Computed values

When LaMgSr4 (space group No. 38) is calculated with vdW-DF-C09, the N(E) within ~0.4 eV of EF is 1.378 states/eV per atom.
We ran PBEsol on the point defect V_Ta^{×} in NbO6Ta2 (space group No. 136) (36-atom cell, from the pure elements) and found that its formation energy E_f is 2.04 eV.
When Sr substituting for Ca (next to 10 Ag and 8 Zn) in Ca2Ag5Zn5 (space group Pmmm) (1 in 4) is calculated with vdW-DF-C09 (remark: doubtful: it includes the strain energy of another functional's geometry), the substitution energy E_sub is 0.02 eV.
When MnSe4Ta2 (space group No. 2) is calculated with PBEsol, the N(E) within ~0.4 eV of EF is 0.394 states/eV per atom and the max. atomic spin moment ms is 3.871 μ_B.
We ran r2SCAN on a (110) thin film of PtRh8 (about 11 Å thick ({100} on the underlying cubic axes)) and found that its work function is 5.15 eV.
We ran HSE06 on the (100) surface of CoNbGe2 (space group P4/nmm) (3.7 Å film) and found that its N(E) within ~0.2 eV of EF is 0.535 states/eV per atom.
We ran PBEsol on O5TaV (space group No. 62) and found that its ΔHf is -2.67 eV per atom.
We ran PBEsol on the (010) AlAu2Pd3 surface (space group No. 65) (18.6 Å film) and found that its surface formation energy is 1.67 J/m2.
We ran optB88-vdW on the (100) InLa2Rh2 surface (space group No. 127) (7.6 Å film) and found that its N(E) within ~0.2 eV of EF is 0.488 states/eV per atom.
We ran r2SCAN on the (110) CoTa surface (space group No. 63) (8.5 Å film) and found that its average distance from each atom to its closest neighbor is 2.483 Å, its distance between the top and bottom atomic planes of the slab is 6.972 Å and its closest atom–atom distance is 2.381 Å.
When CsRb2YI6 (space group R3) is calculated with r2SCAN, the unit cell dimension a is 9.029 Å and the lattice constant c is 23.07 Å.
We ran AM05 on ordered Nb3Te0.5S0.5 (space group No. 200) and found that its average volume per atom is 16.8 A^3/atom.
When the (11-20) CdGaSbSe surface (space group No. 160) (15.1 Å film) is calculated with HSE06, the EA is 3.85 eV.
When the (110) Al2LaY surface (space group No. 123) (5.2 Å film) is calculated with LDA, the calculated energy band gap is 0.00 eV.
When the (100) Zn3Zr2 surface (space group No. 43) (4.6 Å film) is calculated with optPBE-vdW, the N(E) within ~0.2 eV of EF is 0.931 states/eV per atom.
We ran PBEsol on the point defect Sb_Si in Ir2Si (space group No. 62) (1 in 8) and found that its substitution energy E_sub is 2.72 eV.